First-principles data

Compound; Symmetry; Case; Functional; Result; observed
wurtzite InN; P6_3mc; +1.5% uniaxial strain along [1-100], other dimensions held; DFT (PBEsol); theoretical bandgap 0.0 eV; unstrained InN (P63mc): band gap = 0.7 eV (300 K, direct)
YScAl2O6; P-3m1; +2.4% biaxial strain in the (10-10) plane; r2SCAN meta-GGA; "strain-induced change in total energy 11.79 meV atom⁻¹; average in-plane stress (tensile positive) 7.255 GPa"; -
zinc blende ZnS; F-43m; -1.6% uniaxial strain along [001]; SCAN; mh* (harmonic average over directions) 0.390 m₀; unstrained ZnS (zincblende, F-43m): hole mass = 0.59 m_e (300 K)
ordered Mg0.5Cd0.5Br2; -; ultrathin sheet; DFT (PBEsol); theoretical bandgap 3.4 eV; -
Ba2HfZrO6; P4/mmm; -; DFT (PBE); minimum optical phonon frequency ω_min at the Γ point (imaginary modes negative) 81.05 cm⁻¹; -
LiSc; Pm-3m; -; PET-MAD-S 1.6 (machine-learned potential); "longitudinal sound speed in the polycrystalline material 6.473 km s⁻¹; shear sound speed (polycrystalline) 3.312 km s⁻¹; Debye temperature from elastic wave velocities 399.1 K"; -
ordered Mg0.5Zn0.5O; P4/mmm; +3% biaxial strain in the (001) plane; DFT (PBE); volume per atom 10 Å^3/atom; -
Pb2SnTiO6; P4/mmm; -; MACE-MPA-0+D3(BJ) (machine-learned potential); formation energy from the elements -2.1 eV per atom; -
GeSi2N4; Pm; +1% biaxial strain in the (001) plane; DFT (PBE); "largest Si–ligand distance in the first coordination shell 1.786 Å; relative change in the (001) interplanar spacing -0.716 %"; -
ScCd; Pm-3m; on the lattice of AuCd; r2SCAN+rVV10; "density of states within about 0.2 eV of the Fermi energy 0.884 states/eV per atom; avg. Fermi velocity vF 3.686 10⁵ m/s"; -
PdNiBi2; P-3m1; -; WC; "density of states within about 0.2 eV of the Fermi energy 0.607 states/eV per atom; avg. Fermi velocity vF 6.432 10⁵ m/s"; -
W5MoN6; Imm2; +3% biaxial strain in the (001) plane; r2SCAN meta-GGA; "a-axis lattice constant 2.940 Å; unit-cell parameter b 17.94 Å; lattice parameter c 4.926 Å; crystallographic density Dx 14.05 g/cm³; nearest-neighbor distance averaged over all atoms 2.158 Å; shortest center-to-vertex distance in the Mo coordination polyhedron 2.283 Å"; -